Crystal & Space group & Theory & Result \\
\hline
Ba5Si2N6 & P212121 & r2SCAN meta-GGA & calculated smallest valence-to-conduction band separation at the same k-point 1.93 eV \\
AcAmZr₂O₇ & No. 74 & r2SCAN meta-GGA & me* (DOS) 9.1 m_e; effective conduction band density of states (300 K) 6.9e+20 cm^-3; energy difference from the first conduction band to the next with the same spin 0.00 eV; spin splitting between the conduction band edges 1.65 eV; hole mass 6.4 m_e; m*_DOS,h 7.3 m_e \\